Compound & Space group & System & Theory & Result & experiment \\
\hline
Ge1 Si1 & I$\bar{4}$m2 & (001) in-plane biaxial strain of -0.8% & HSE06@PBE & calculated energy band gap 0.99 eV & Si0.5Ge0.5 (alloy, amorphous): optical gap = 1.43 eV (film, hydrogenated a-Si,Ge:H, about 50 at.% Ge, magnetron sputtered, Tauc plot) \\
In1 Sb1 Se1 Te2 & R3m & (0001) in-plane biaxial strain of -3% & PET-MAD-S 1.6+D3(BJ) (machine-learned potential) & volume per atom 28.8 A^3/atom & - \\
SnSi3Ge4 & Cm & -0.75% biaxial strain in the (100) plane & PBEsol & electronic DOS in a window of about ±0.2 eV centered on the Fermi energy 0.070 states/eV per atom; strain energy E$_s$ 1.555 meV per atom; mean biaxial stress (tension positive) -1.367 GPa & - \\
Al1 As3 Ga2 & P3m1 & (0001) in-plane biaxial strain of +0.8% & r2SCAN & volume per atom 23.1 A^3/atom & - \\
Ag1 In1 O1 & Pma2 & - & rev-vdW-DF2 & unit-cell parameter a 6.897 Å; lattice constant b 4.018 Å; unit-cell edge length c 8.273 Å; mass per unit volume 6.915 g/cm3; average distance from each atom to its closest neighbor 2.150 Å; minimum first-shell distance around In 2.164 Å & - \\
Ba2 O6 Ti1 Zr1 & Fm$\bar{3}$m & - & SevenNet-l3i5 (machine-learned potential) & volume per atom 14.2 A^3/atom & - \\
NaLiGa2Se4 & C2221 & +1.5% uniaxial strain along [010], other dimensions held & PBEsol & hole eff. mass (directional harmonic avg.) 0.700 m_e; strain energy E$_s$ 0.656 meV per atom; longitudinal stress in uniaxial tension (+) or compression (−) 0.549 GPa & - \\
S7 Se1 W4 & R3m & (0001) in-plane biaxial strain of -0.5% & LDA & volume per atom 17.4 A^3/atom & - \\